With optB88-vdW//rev-vdW-DF2, we obtain for atomic H adsorbed on Ru(10-15) precovered with 1.8 dmpd per nm² (1.69 nm² cell, dmpd: 2,4-dimethylpentadienyl) (remark: the same calculation in rev-vdW-DF2 missed its lab check on clean surfaces; the clean surface's cell may differ in width) a change in adsorption energy from the clean surface (positive if weaker) of -0.06 eV.